Computed values

compound & symmetry & method & electronic DOS at the Fermi energy [per eV per atom] \\
\hline
cubic YMgPdGa & F-43m & r2SCAN meta-GGA & 0.50 \\